O11Sr4V4 (C2/m, No. 12) by r²SCAN => ΔHf -2.95 eV per atom